With r2SCAN+rVV10, we obtain for the reaction Si-Si + HCl → Si-Cl + H-Si of one molecule with one Si-Si bond in amorphous Si44O66 (SiOₓ, x = 1.5) (at one 2.31 Å bond picked as typical, with the attacked Si bonded to 1 O and 3 Si, and the leaving Si to 3 O and 1 Si at angles of 105°, 111° and 116° to the bond, before the molecule comes) (remark: the glass is a bond-switching model) a q_Bader(attacked Si) of 1.27 e and a net atomic charge of the leaving Si from Bader analysis of 2.32 e.